Simulation summary

| formula | system | functional | remark | oxygen-17 quadrupolar coupling C_Q [MHz] |
|---|---|---|---|---|
| amorphous InGaZnO4 with a low mass density of 4.75 g cm⁻³ | O atom (bonded to 2 Ga and 1 Zn; 2.81 Å from the defect) at an O vacancy holding one H (charge -1; as H on metal; the missing O was bonded to 1 Ga and 2 Zn; nearest metals Ga at 1.8 Å, Zn at 2.3 Å, Zn at 2.7 Å, In at 3.1 Å and Ga at 3.8 Å) | HSE06 on r2SCAN geometries | such values missed their lab check; a learned potential made the glass; metals trap two of the electrons, and in HSE06 such forms are almost never as stable as charge +1 | 5.56 |